First-principles data

diffusion Monte Carlo on cohesion (with LDA's fixed nodes) run on NaAlPH (space group P3m1) finished: cohesive energy E_coh from diffusion quantum Monte Carlo = 3.16 eV atom⁻¹
diffusion Monte Carlo on cohesion (with LDA's fixed nodes) run on antifluorite K2O (space group Fm-3m) finished: cohesive energy E_coh from diffusion quantum Monte Carlo = 2.63 eV atom⁻¹ [lab value: cohesive energy = 2.72 eV per atom (heats of formation)]
diffusion Monte Carlo on cohesion (with LDA's fixed nodes) run on B8O (space group Cm) finished: cohesive energy E_coh from diffusion quantum Monte Carlo = 6.24 eV atom⁻¹
diffusion Monte Carlo on cohesion (with LDA's fixed nodes) run on AgCd₂AlTe₄ (silver cadmium aluminum telluride) (space group I4̄2m, No. 121) finished: cohesive energy E_coh from diffusion quantum Monte Carlo = 2.69 eV atom⁻¹
diffusion Monte Carlo on cohesion (with LDA's fixed nodes) run on chalcopyrite BeSiAs2 (space group I-42d) finished: cohesive energy E_coh from diffusion quantum Monte Carlo = 3.77 eV atom⁻¹